DFT results

formula & space group & case & theory & result \\
\hline
ordered CsW$_{3}$Br$_{1.5}$Cl$_{5.5}$(10$\bar{1}$1) & R3 & - & DFT (r2SCAN) & surface energy per unit area 0.1 J/m^2 \\
Zr$_{3}$BeB$_{5}$ & R32 & spin-orbit: if heavy & DFT (r2SCAN) & line resistivity at 8 nm linewidth and 300 K (square cross-section, r2SCAN with any spin-orbit coupling correction) 22.4 μΩ-cm \\
Ba$_{2}$Ta$_{5}$Nb$_{10}$O$_{32}$ & R3 & - & DFT (r2SCAN) & volume 13 A^3/atom \\
ordered Ga$_{0.5}$Al$_{0.5}$Sb & P$\bar{4}$m2 & temperature: 300 & r²SCAN+rVV10 & lattice thermal conductivity along the most conductive direction at 300 K (BTE, r2SCAN) 43.78 W m-1 K-1; r2SCAN-BTE orientationally averaged lattice thermal conductivity at 300 K in the isotopically pure limit 43.28 W m-1 K-1; Γ$_{4ph}$/Γ$_{total}$ of heat-carrying phonons at 300 K (r2SCAN, BTE) 20.8 %; phonon mean free path at 50% cumulative lattice thermal conductivity at 300 K (BTE, r2SCAN) 1096.8 nm; aa component of the lattice thermal conductivity tensor at 300 K (BTE with r2SCAN force constants) 43.78 W m-1 K-1; phonon thermal conductivity along b at 300 K from r²SCAN Boltzmann transport calculations 43.78 W m-1 K-1 \\